Calculated properties

SnSi2O6 (space group C2); MACE-MPA-0 (machine-learned potential); energy of mixing ΔE_mix (reference states: SiO2 and SnO2, both in space group P3221): 5.022 meV/atom